Mg$_2$SeO$_3$F$_2$ in Pnma, No. 62; r2SCAN; electron effective mass: 2.60 electron masses
CrInMnS$_4$ in Imma, No. 74; r2SCAN shifted to the HSE06 gap; computed onset above band gap: 0.14 eV; onset of direct absorption at 10 per μm: 2.81 eV; direct absorption at 589 nm: 0.00 per μm; efficiency of an ideal solar cell 0.5 μm thick by direct absorption: 13.8 %
Sn$_2$Sr$_3$As$_4$ in P2$_1$/c, No. 14; r2SCAN+rVV10; electron effective mass: 0.55 electron masses
In$_2$Pd$_2$Y$_3$ in Cmmm, No. 65; r2SCAN; nearest neighbours (Pd–Pd): 2.71 Å; nearest neighbours (Pd–In): 2.85 Å; nearest neighbours (Y–Pd): 2.86 Å; nearest neighbours (Y–In): 3.31 Å
MgCd2S3 in Cmc21; GW (G₀W₀@r2SCAN); computed least direct gap: 3.39 eV; quasiparticle weight at valence top: 0.77; quasiparticle weight at conduction bottom: 0.82; computed band gap with spin-orbit coupling: 3.38 eV; computed least direct gap with spin-orbit coupling: 3.38 eV
Mg2CuSi in Amm2; r2SCAN; unscreened plasma energy of free electrons: 6.42 eV; least unscreened plasma energy over polarisations: 4.89 eV; lowest plasmon: 13.96 eV; sunlight absorbed by an opaque piece: 35 %; daylight through a 10 nm film: 16 %; width of hyperbolic range: 0.42 eV
AlScMgO$_4$ in R3m, No. 160; r2SCAN; bulk over shear modulus: 2.23; longitudinal sound speed: 9.02 km/s; transverse sound speed: 4.78 km/s; mean sound speed: 5.35 km/s; Debye temperature: 721 K; minimum lattice thermal conductivity: 2.1 W/(m K)
auric selenide (Au$_2$Se$_3$) in C2/c, No. 15; r2SCAN+rVV10; mean Bader basin volume (Au): 22.7 Å³; mean Bader basin volume (Se): 25.8 Å³
AgRbCsP in Ama2, No. 40; r2SCAN+rVV10; energy above hull: 9 meV/atom; cohesive energy: 2.50 eV/atom; density: 4.59 g/cm³
AlPt$_2$Y$_2$ in C2/c, No. 15; r2SCAN; states at the Fermi level: 0.66 per eV per atom
Pt$_2$Rh$_9$Fe in P4/mmm, No. 123; r2SCAN; states at the Fermi level: 1.24 per eV per atom
thallium cadmium trichloride (TlCdCl$_3$) in Pnma, No. 62; r2SCAN+rVV10; bulk over shear modulus: 2.43; longitudinal sound speed: 2.91 km/s; transverse sound speed: 1.50 km/s; mean sound speed: 1.68 km/s; Debye temperature: 169 K; minimum lattice thermal conductivity: 0.38 W/(m K)
C18H14CuN8 in P-1; r2SCAN+rVV10; other spins edge below the valence band top: 0.16 eV; other spins edge above the conduction band bottom: 1.00 eV
Sn$_8$GaLa$_2$ in P4/mmm, No. 123; r2SCAN; interband ε2 (3 eV): 12; interband ε2 (5 eV): 5.5
CaCoC in P-1; r2SCAN; states at the Fermi level per eV per atom of its element (Ca 3d): 0.28; states at the Fermi level per eV per atom of its element (Co 3d): 0.84; states at the Fermi level per eV per atom of its element (C 2p): 0.35
Pd$_3$SbP in P2$_1$/c, No. 14; r2SCAN; plasma frequency: 2.48 eV; rms Fermi velocity: 3.52 ×10⁵ m/s; resistivity times mean free path: 30.7 ×10⁻¹⁶ Ω m²; lowest plasma frequency: 2.21 eV; highest plasma frequency: 2.65 eV; resistivity times mean free path along best axis: 27.5 ×10⁻¹⁶ Ω m²